DFT results

Compound; Space group; Functional; Result
Tl2IrBr2F4; C2/m, No. 12; r2SCAN+rVV10; "EFG V_zz (Ir) -35.6 ×10²¹ V/m²; η of the EFG at Ir 0.15; magnitude of the Ir quadrupole coupling constant 703 MHz; highest NQR transition frequency for Ir 353 MHz"
Au(AsF6)2; P-1, No. 2; r2SCAN+rVV10; "EFG V_zz (Au) -28.1 ×10²¹ V/m²; η of the EFG at Au 0.16; magnitude of the Au quadrupole coupling constant 372 MHz; highest NQR transition frequency for Au 187 MHz"
Fr5AuPoO2; P4/mmm; r2SCAN+rVV10; "EFG V_zz (Au) -61.3 ×10²¹ V/m²; η of the EFG at Au 0.00; magnitude of the Au quadrupole coupling constant 810 MHz; highest NQR transition frequency for Au 405 MHz"
Ir3Te8; R-3; r2SCAN+rVV10; "EFG V_zz (Ir) 11.7 ×10²¹ V/m²; η of the EFG at Ir 0.75; magnitude of the Ir quadrupole coupling constant 231 MHz; highest NQR transition frequency for Ir 126 MHz"
Ni5Ir2Ga; Fmmm, No. 69; DFT (r2SCAN); "EFG V_zz (Ir) -8.04 ×10²¹ V/m²; η of the EFG at Ir 0.64; magnitude of the Ir quadrupole coupling constant 159 MHz; highest NQR transition frequency for Ir 84.4 MHz"
Ir2ZnIn2; C2/c, No. 15; DFT (r2SCAN); "EFG V_zz (Ir) -32.6 ×10²¹ V/m²; η of the EFG at Ir 0.09; magnitude of the Ir quadrupole coupling constant 643 MHz; highest NQR transition frequency for Ir 322 MHz"
BaGdAuTe3; Cmcm, No. 63; r2SCAN+rVV10; "EFG V_zz (Au) -4.84 ×10²¹ V/m²; η of the EFG at Au 0.95; magnitude of the Au quadrupole coupling constant 64.0 MHz; highest NQR transition frequency for Au 36.5 MHz"
V5Ru2Ir; I4/mmm, No. 139; DFT (r2SCAN); "EFG V_zz (Ir) 11.5 ×10²¹ V/m²; η of the EFG at Ir 0.00"
TlHg2MnCl8; P-1; r2SCAN+U+rVV10; "EFG V_zz (Hg) 21.8 ×10²¹ V/m²; η of the EFG at Hg 0.41; magnitude of the Hg quadrupole coupling constant 204 MHz; highest NQR transition frequency for Hg 105 MHz"
VCuAu2; P4/mmm, No. 123; DFT (r2SCAN); "EFG V_zz (Au) -5.06 ×10²¹ V/m²; η of the EFG at Au 0.00; magnitude of the Au quadrupole coupling constant 67.0 MHz; highest NQR transition frequency for Au 33.5 MHz"
Ir2WAl; P4/mmm, No. 123; DFT (r2SCAN); "EFG V_zz (Ir) 10.6 ×10²¹ V/m²; η of the EFG at Ir 0.00; magnitude of the Ir quadrupole coupling constant 209 MHz; highest NQR transition frequency for Ir 105 MHz"
Er3Pt; Pnma; DFT (r2SCAN); "EFG V_zz (Pt) 27.9 ×10²¹ V/m²; η of the EFG at Pt 0.52"
Ca4PtGa; C2/c, No. 15; DFT (r2SCAN); "EFG V_zz (Pt) -18.0 ×10²¹ V/m²; η of the EFG at Pt 0.71"
Sc4Pt2Cu; R-3m, No. 166; DFT (r2SCAN); "EFG V_zz (Pt) 1.72 ×10²¹ V/m²; η of the EFG at Pt 0.00"
Cs2LiIrBr6; P-3m1; r2SCAN+rVV10; "EFG V_zz (Ir) 0.34 ×10²¹ V/m²; η of the EFG at Ir 0.00; magnitude of the Ir quadrupole coupling constant 6.67 MHz; highest NQR transition frequency for Ir 3.34 MHz"
Zr8Co2Pt; C2/m, No. 12; DFT (r2SCAN); "EFG V_zz (Pt) -10.7 ×10²¹ V/m²; η of the EFG at Pt 0.26"
Li2Sc2PdPtAl2; P-4m2, No. 115; DFT (r2SCAN); EFG V_zz (Sc) -0.80 ×10²¹ V/m²
Rh2AuAl8; C2/m; DFT (r2SCAN); "EFG V_zz (Au) 11.4 ×10²¹ V/m²; η of the EFG at Au 0.13; magnitude of the Au quadrupole coupling constant 151 MHz; highest NQR transition frequency for Au 75.8 MHz"
La2Pt2Au; P4/mbm, No. 127; DFT (r2SCAN); "EFG V_zz (Au) 22.1 ×10²¹ V/m²; η of the EFG at Au 0.00; magnitude of the Au quadrupole coupling constant 292 MHz; highest NQR transition frequency for Au 146 MHz"
BaPd3Au2; P6/mmm, No. 191; DFT (r2SCAN); "EFG V_zz (Au) -28.4 ×10²¹ V/m²; η of the EFG at Au 0.00; magnitude of the Au quadrupole coupling constant 376 MHz; highest NQR transition frequency for Au 188 MHz"
Ni6RhIr; P-6m2; DFT (r2SCAN); "EFG V_zz (Ir) 1.23 ×10²¹ V/m²; η of the EFG at Ir 0.00; magnitude of the Ir quadrupole coupling constant 24.3 MHz; highest NQR transition frequency for Ir 12.1 MHz"
Y2IrPtAl4; Amm2, No. 38; DFT (r2SCAN); "EFG V_zz (Ir) -4.49 ×10²¹ V/m²; η of the EFG at Ir 0.52; magnitude of the Ir quadrupole coupling constant 88.5 MHz; highest NQR transition frequency for Ir 46.2 MHz; EFG V_zz (Pt) 12.2 ×10²¹ V/m²; η of the EFG at Pt 0.25"
ZrPdPtZn; I-4m2, No. 119; DFT (r2SCAN); "EFG V_zz (Pt) -15.2 ×10²¹ V/m²; η of the EFG at Pt 0.00"
Ca8Au2Zn; Cm, No. 8; DFT (r2SCAN); "EFG V_zz (Au) -7.48 ×10²¹ V/m²; η of the EFG at Au 0.73; magnitude of the Au quadrupole coupling constant 99.0 MHz; highest NQR transition frequency for Au 53.7 MHz"